First-principles data

[r2SCAN+rVV10] Cs2LaTe2Cl (space group P-3m1): atomic volume = 42 A^3/atom